Calculated properties

According to r2SCAN ΔSCF on r2SCAN+rVV10 geometries, an N atom (in C10H30N5Ta; bonded to 2 C and Ta, and to Hf of the surface; N-C 1.47 Å, N-Ta 2.32 Å, N-surface Hf 2.16 Å) of reacted Ta(NMe2)5 (split into C8H24N4Ta (on Hf and O) and C2H6N (on Hf)) on bare monoclinic HfO2(001) (coverage 0.95 per nm²) (remark: its lab check passed, but had no case like this; the surface is metastable, as it has a lower form; includes a rearrangement of the slab; other products may be lower) has a N 1s binding energy (referenced to the vacuum level of the adsorbate-free surface, calibrated to one measured line) of 403.55 eV.

At the HSE06 ΔSCF on r2SCAN+rVV10 geometries level, a surface N atom (bonded to 2 H and Si, and to Al of the adsorbate; donating an H bond to N; level with the adsorbate-free surface's top heavy atom; one of 2 alike) beside intact adsorbed AlCl3 on (10-10)-oriented β-Si3N4 with surface concentrations of 4.5 × 10¹⁴ NH2/cm² and 4.5 × 10¹⁴ NH/cm² (areal coverage of 0.76 per square nanometer) (remark: its lab check passed, but had no case like this) shows a N 1s binding energy (referenced to the vacuum level of the adsorbate-free surface, calibrated to one measured line) of 403.21 eV and a ΔEB(N 1s) relative to the substrate line of 1.80 eV.